Computed values

When an ordered monolayer of the sulfonic acid C12H26O3S (R-SO3H → RSO3* + H*, R = dodecyl, H* on a surface anion) on bare α-Al2O3(0001) is calculated with rev-vdW-DF2 (remark: not checked against measurements; a small difference, which magnifies errors), the incremental reaction energy per added molecule (2.56 → 3.41 nm⁻², negative if exothermic) is -4.1 eV and the incremental reaction energy per added molecule (3.41 → 5.11 nm⁻², negative if exothermic) is -2.2 eV. When the W-W contact between bcc (110) faces with interfacial O at 28.2 at/nm² (listed from the bottom up, close-packed rows parallel) is calculated with PBEsol + Landauer transport (remark: the same calculation in r2SCAN missed its lab check on sharp joins of pure metals; an idealized interface; a lower structure may exist), the specific resistance is 97.2 fΩ m², the mean reflection coefficient for electrons is 98.9 % and the area-normalised Landauer conductance, G/A is 0.01017 ×10¹⁵ S/m². When the gas-phase reaction SiH3(StBu) → SiH3(SH) + Me2C=CH2 is calculated with transition-state theory on PBE0-D3(BJ) (remark: not checked against measurements), the log10 of the HPL rate constant k∞ in s⁻¹ at 200 °C is -9.1, the log10 of the HPL rate constant k∞ in s⁻¹ at 300 °C is -5.0 and the log10 of the HPL rate constant k∞ in s⁻¹ at 400 °C is -2.2. When a two-atom system of uncharged Lu and Hf in free space (lowest electronic state found, relative to the separate atoms) is calculated with scalar-relativistic PBE0 (remark: not checked against measurements; lacks spin-orbit coupling, which matters here), the two-body interaction energy at 1.8 Å separation is 5.829 eV, the two-body interaction energy at 2 Å separation is 1.702 eV, the two-body interaction energy at 2.2 Å separation is -0.202 eV and the two-body interaction energy at 2.4 Å separation is -1.009 eV. We ran RPBE on the Σ25 (430)[001] symmetric tilt grain boundary in bcc Mo (remark: not checked against measurements) and found that its work of separation (W_sep) is 4.12 J/m^2. When the etch step (*N)2SiF2 + HF(g) → (*N)SiF3 + *NH (HF breaking the Si-N back bond, with a neighbouring group of the surface as the proton's relay; once the site has reacted with 1 HF; the site also has a dative bond to *NH) on amorphous Si3N4 with 4.3 NH2 and 4.3 NH per nm² (at the Si that starts bonded to F at 1.64, F at 1.68, N at 1.86, N at 1.96 and N at 1.97 Å, whose 1.86 Å bond breaks, 1.16 nm² cell) is calculated with r²SCAN+rVV10 (remark: its edge-sharing tetrahedra may be unusually reactive; one patch of a glass that a learned potential made; one site of one small amorphous model; other bonds change too; the surface is metastable, as it has a lower form), the ΔZPE of reaction, from isolated reactants to product is 0.15 eV. We ran r²SCAN+rVV10 on Nb(NtBu)(NEt2)3 adsorbed on bare Cu(111) (coverage 0.67 per nm², intact) (remark: this method missed its lab check) and found that its adsorption energy E_ads (negative = exothermic) is -1.61 eV. We ran HISS on interstitial O near the interface of amorphous Al2O3 on amorphous InGaZnO4 (2.3 Å into the amorphous InGaZnO4 from interface 1, bonded to 2 O at charge +2, bonded to 2 Ga + 1 Zn at charge -2) (remark: one site in one model; a metastable level in HSE06; the defect moves or rebonds away from this site; the same calculation in HSE06 missed its lab check) and found that its E(+1/0) − EV, with EV of amorphous InGaZnO₄ is 1.26 eV. We ran ωB97M-V without VV10//ωB97X-D3(BJ) on gaseous C2H2 (name: acetylene) and found that its magnitude of the dipole moment is 0.00 D and its static electronic polarizability (αxx + αyy + αzz)/3 is 3.48 Å³. When wurtzite-type AlN with lutetium substituted on 8.33% of the cation sites ((0001) film at -3% biaxial strain, one quasi-random Al44Lu4N48 cell, uniform polarization reversal through the layered hexagonal structure) is calculated with r²SCAN+rVV10, the transition-state cell volume normalised by the number of cation sites is 19.06 Å³, the c/a ratio at the saddle point is 1.533 and the calculated VBM–CBM gap (at the transition state) is 3.49 eV. When the fragmentation of surface-bound CH₂C into surface-bound CH₂ and a carbon adatom on the silicon-terminated (021) face of C49 TiSi₂ (axes chosen so that a < c < b) is calculated with optB88-vdW//rev-vdW-DF2 (remark: the same calculation in rev-vdW-DF2 missed its lab check), the forward barrier Ea,fwd, referenced to the adsorbed reactant is 0.98 eV. When the reaction SiOC(CH3)(CHC(CH3)(O))* → acac* + Si* on Ni/Si-terminated NiSi(010) (axes b < a < c) (acac: acetylacetonate) is calculated with rev-vdW-DF2 (remark: this method missed its lab check), the forward barrier Ea,fwd, referenced to the adsorbed reactant is 0.90 eV. We ran DFT-r2SCAN on an In atom (bonded to 5 O at 2.08 to 2.16 Å) in a-InGaZnO (In:Ga:Zn = 3:1:2) (defect-free, quenched sample 1) (remark: such values missed their lab check, which had only other elements; a learned potential made the glass) and found that its ¹¹⁵In NQCC (C_Q) is -220 MHz and its EFG asymmetry parameter η is 0.49. When hafnium rhodium germanide (HfRhGe) [P6̄2m] (r2SCAN structure) is calculated with HSE06 + Boltzmann transport with a constant mean free path (remark: the same calculation in r2SCAN missed its lab check), the ordinary Hall coefficient R0 at 295 K in a weak field parallel to a (negative for electron-like carriers) is 2.35 ×10⁻¹⁰ m³/C, the ordinary weak-field Hall coefficient at 295 K with the field along the c axis (negative for electron-like carriers) is 9.78 ×10⁻¹⁰ m³/C and the ordinary ⟨RH⟩ (295 K, B → 0, orientation average) is 4.83 ×10⁻¹⁰ m³/C. We ran DFT-r2SCAN on interstitial hydrogen in amorphous indium gallium oxide (In:Ga = 2:1) (Fermi level at the conduction band minimum, against ½H2) (remark: a learned potential made the glass; not checked against measurements; some of its traps are shallow in r2SCAN, and may ionise in a larger cell) and found that its formation energy spread (1σ) over sites at charge -1 is 0.36 eV. When a surface Si atom (bonded to 3 O, and to N of the adsorbate; 1.4 Å below the adsorbate-free surface's top heavy atom) beside reacted HNCO (turned into CH2NO2 (with OH from the slab, on Si)) on α-cristobalite SiO2(101) with 4.9 single silanols per nm² (coverage 0.61 per nm²) is calculated with r²SCAN+rVV10 (remark: other products may be lower), the minimum Si–O bond length is 1.61 Å, the Si-O bond length (max) is 1.62 Å and the substrate–adsorbate bond distance d(Si–N) is 1.74 Å. We ran LC-ωPBE-D3(BJ)/SMD//B3LYP-D4 with no outer waters on the aqueous conversion of [CoF3(H2O)3] (octahedral, singlet) to [CoF3(H2O)3] (octahedral, quintet) (remark: not checked against measurements) and found that its standard Gibbs energy change (ΔG°, 25 °C) is -19.8 kJ mol⁻¹. We ran RPBE//rev-vdW-DF2 on the reaction Pt(CH3)2(CO)2(g) + SiH4(g) → PtSi(s) + 2 CO(g) + 2 H2(g) + 2 CH3(g) (remark: this method missed its lab check, putting depositions too far uphill) and found that its ΔE_elec of reaction is 2.76 eV, its free energy of reaction, ΔGr, at 200 °C and a partial pressure of 1 bar for each gas is -0.08 eV, its free energy of reaction, ΔGr, at 300 °C and a partial pressure of 1 bar for each gas is -0.59 eV and its free energy of reaction, ΔGr, at 400 °C and a partial pressure of 1 bar for each gas is -1.10 eV. We ran r²SCAN+rVV10 on the reaction O-H* + Ru(tmm)(CO)3 → O-Ru(CO)3(tmm·H)* (Ru(tmm)(CO)3 = tricarbonyl(trimethylenemethane)ruthenium) on amorphous HfO2 with 6.7 OH per nm² (1.19 nm² cell) (remark: not checked against measurements; one patch of a glass that a learned potential made) and found that its reaction energy from the separated reactants to the adsorbed products is -0.68 eV. When the aqueous cleavage of the Ga-O bond of Ga(OH)2(H2O)-OSn(OH)3 (a cluster model of an oxide of In, Ga, Zn or Sn, such as IGZO or ITO) by F⁻ (3 further explicit waters, etchant at 1 mol/L, a path on which the metal first binds the new group) is calculated with ωB97M-V/SMD//B3LYP-D4 (remark: this method missed its lab check; the metal has fewer neighbors than in many solids, so may react far more easily than its film; the metal may hold too few waters; ωB97M-V's barriers on metals are below measured ones; forms with a further bridge, which can be much lower, were left out), the gas-phase electronic contribution to ΔG‡ at 25 °C is 53.6 kJ mol⁻¹, the solvation contribution to the Gibbs free energy of activation (implicit solvent, 25 °C) is -18.7 kJ mol⁻¹, the zero-point correction to the Gibbs free energy barrier at 25 °C is -8.7 kJ mol⁻¹, the thermal enthalpy component of the free energy barrier at 25 °C is 1.3 kJ mol⁻¹ and the entropy term (-TΔS) of the free energy barrier at 25 °C is -4.9 kJ mol⁻¹. We ran PBEsol + dilute-defect thermodynamics on Pd2Al3 [P-3m1] (0.2 at.% excess Al) (remark: the same calculation in r2SCAN missed its lab check on diffusion in compounds; a lower path may exist) and found that its effective activation energy for diffusion in the basal plane via the Al antisite-vacancy pair at 300 °C (formation + migration) is 2.14 eV, its effective activation energy for diffusion in the basal plane via the Pd antisite-vacancy pair at 300 °C (formation + migration) is 6.25 eV and its Q_eff for basal-plane diffusion via divacancies at 300 °C, E_f + Em is 3.85 eV. When F2 adsorbed on Si(100)-(2×1), with one F on each dimer atom (coverage 0.85 per nm², reacted: split into 2 × F (on Si), 1 F-F bond opened) is calculated with HSE06-D3//r²SCAN+rVV10 (remark: not checked against measurements; other products may be lower), the adsorption energy of the reacted state relative to the gas-phase molecule (negative if exothermic) is -8.24 eV. When 1/6[112̄](111) slip in gallium arsenide (GaAs) [F4̄3m] (in the glide set, under 3% compressive strain along the plane's normal, counting the work against that constant stress) is calculated with LDA on r²SCAN geometries (remark: not checked against measurements), the unstable stacking-fault energy, relaxed only along the normal is 1495 mJ/m² and the GSFE at full slip (normal relaxation only) is 69.2 mJ/m². We ran B2GP-PLYP-D3(BJ)//ωB97X-D3(BJ) on the electron-impact fragmentation of Ga(NH₂)₃ gas into the positive ion Ga(NH₂)₂⁺ and the negative ion NH₂⁻ (remark: not checked against measurements) and found that its thermochemical threshold Eth(0 K) is 9.75 eV. We ran transition-state theory with Eckart tunneling on ωB97M-V//ωB97X-D3(BJ) on Rh(CH₂CHCH₂)(CO)₂ + HCl → RhH(CH₂CHCH₂)Cl(CO)₂ (gas phase, oxidative addition) (remark: this method missed its lab check on rates; may be far slower at low pressure) and found that its log₁₀ of the rate coefficient in cm³ molecule⁻¹ s⁻¹ at 100 °C in the high-pressure limit is -21.6, its log₁₀ of the rate coefficient in cm³ molecule⁻¹ s⁻¹ at 200 °C in the high-pressure limit is -19.8, its log₁₀ of the rate coefficient in cm³ molecule⁻¹ s⁻¹ at 300 °C in the high-pressure limit is -18.6 and its log₁₀ of the rate coefficient in cm³ molecule⁻¹ s⁻¹ at 400 °C in the high-pressure limit is -17.7. We ran PBEsol on r²SCAN+rVV10 geometries on a Pca2_1 Hf₀.₅Zr₀.₅O₂ (001) slab in vacuum (6 cation layers) (polar axis c, Hf and Zr in alternate planes, 1×2 cell, with 2 × (OH⁻ added on the positive face and H⁺ added on the negative face), doped with 2 Y for Hf and 1 O vacancy per 53 Å² cell, dopants in the outermost cation layer at the polarization's positive face) (remark: the same calculation in r2SCAN+rVV10 missed its lab check; includes a lasting rearrangement of the host; the doped film is only metastable with the dopants in the middle; includes a lasting rearrangement of the host with the dopants in the middle) and found that its E_seg(Y) relative to the slab's central layers (negative means segregation is preferred) is -0.206 eV per Y. We ran ωB97X-D3(BJ) on the gas-phase silylation SiHCl3 + Si2H6 → SiH3SiCl3 + SiH4 and found that its Si-Si distance (new bond in the first product) is 2.31 Å, its Si-Si Mayer bond order (new bond in the first product) is 0.94, its net atomic charge on the first product's reaction-site Si from Hirshfeld population analysis is 0.26 e, its Si-H distance (new bond, second product) is 1.48 Å, its Mayer bond order between the newly bonded Si and H atoms in the second product is 0.96 and its net charge on Si in the second product from Hirshfeld population analysis is 0.29 e. We ran rev-vdW-DF2 on loss of one H atom from adsorbed CH₂CNCH to the surface, forming CH₂CNC* and H*, on Al-terminated RuAl(100) (remark: this method missed its lab check; the program warned about an electronic state; the barrier may be far too high, as the path may not begin at the reactant's lowest pose) and found that its forward barrier Ea,fwd, referenced to the adsorbed reactant is 1.42 eV. When gaseous InBr3(NCMe)⁺ (doublet, cation of: (acetonitrile)tribromoindium) is calculated with ωB97X-D3(BJ), the maximum bond angle θ(Br-In-N) is 109 deg. When a Zn atom (bonded to 4 O; 3.69 Å from the defect) at interstitial H (charge +1; as a hydroxyl; nearest metals Zn at 2.6 Å, Ga at 2.7 Å, Zn at 2.8 Å, Zn at 2.8 Å and In at 2.9 Å) in a-InGaZnO (In:Ga:Zn = 5:1:6) is calculated with HSE06 on r²SCAN geometries (remark: such values missed their lab check; a learned potential made the glass), the electric quadrupole interaction constant C_Q(⁶⁷Zn) is 35.2 MHz. We ran r²SCAN+rVV10 on the reaction Si-C + HF → Si-F + H-C of one molecule with one Si-C bond in amorphous SiOC (9 at.% C, no H, modeled as Si₄₂C₁₀O₆₄) (at one 1.97 Å bond picked for a low transition state, with the attacked Si bonded to 2 O and 2 C, and the leaving C to 4 Si at angles of 84°, 104° and 129° to the bond) (remark: this method missed its lab check on reaction energies; the glass is a bond-switching model) and found that its Gibbs free energy of reaction at 25 °C with each gas at 1 bar is -0.30 eV, its Gibbs free energy of reaction at 400 °C with each gas at 1 bar is 0.31 eV and its Gibbs free energy of reaction at 900 °C with each gas at 1 bar is 1.11 eV. When Nb- and N-doped o-ZrO₂ (Pca2₁), Nb on 6.25% of cation sites and N on 3.12% of anion sites (stress-free, one quasi-random Zr30Nb2O62N2 cell, single domain, axis 1 the long one and 3 along the polarization as counted from fluorite) is calculated with DFT-PBEsol (remark: not checked against measurements), the piezoelectric coefficient e33 is -1.56 C m⁻², the piezoelectric coefficient e31 is -1.90 C m⁻², the piezoelectric coefficient e32 is -2.00 C m⁻², the piezoelectric coefficient e15 is -0.35 C m⁻² and the piezoelectric coefficient e24 is 0.86 C m⁻².